DFT results

r2SCAN run on amorphous oxide with a metal composition of In:Ga:Zn = 1:2:1, O atom (neighbours Ga at 1.84 Å (which has 4 O), Ga at 1.96 Å (3 O), Zn at 2.10 Å (4 O), Ga at 2.33 Å (5 O); 2.71 Å from the defect) at an O vacancy (charge +1; the missing O was bonded to 1 In and 2 Ga; nearest metals Ga at 1.7 Å, In at 2.7 Å, Ga at 2.9 Å, Ga at 3.0 Å and Zn at 3.1 Å) (remark: a learned potential made the glass; this form is never the stable one in HSE06) finished: local s spin magnetization inside the PAW sphere = 0.007 electrons, p-orbital spin population in the atom's PAW sphere = 0.047 electrons
HSE06 on r2SCAN geometries run on In-Ga-O in the amorphous phase (In:Ga at. ratio 3:1), In atom (bonded to 6 O; 2.74 Å from the defect) at interstitial H (charge +1; as a hydroxyl; nearest metals Ga at 2.5 Å, In at 2.7 Å, Ga at 2.9 Å, Ga at 3.2 Å and In at 3.2 Å) (remark: such values missed their lab check, which had only other elements; a learned potential made the glass) finished: ¹¹⁵In NQCC (C_Q) = -182 MHz
r2SCAN+rVV10 run on 2×2 Ga adatom structure of clean GaN(0001), reaction H2O(g) → OH* + H* (dissociative adsorption; OH goes to the Ga rest atom and H to the Ga adatom) at an adatom and the nearest rest atom (bare Ga and bare Ga), 1.05 nm² cell (remark: this method missed its lab check on barriers) finished: activation energy from the adsorbed state = 0.65 eV, E_TS − E(separated reactants) = -0.74 eV, reverse barrier = 1.01 eV
HSE06 (partly with r2SCAN force constants) + T-matrix and Boltzmann transport run on zinc-blende gallium arsenide (F-43m), Zn in an interstitial position, charge +2, no free-carrier scattering (remark: the same calculation in r2SCAN missed its lab check on dopants that give free carriers; the defect's scattering is probably a little low) finished: phonon thermal conductivity at 300 K and a defect density of 1 × 10¹⁷ cm⁻³ = 46.1 W m-1 K-1, lattice thermal conductivity (LTC) with 1 × 10^18 defects/cm^3 at T = 300 K = 45.6 W m-1 K-1, κ_lat(300 K) at a defect concentration of 1×10¹⁹ cm⁻³ = 41.2 W m-1 K-1, κ_latt(300 K) at a defect concentration of 1×10²⁰ cm⁻³ = 26.2 W m-1 K-1, phonon thermal conductivity at 300 K and a defect density of 1 × 10²¹ cm⁻³ = 11.3 W m-1 K-1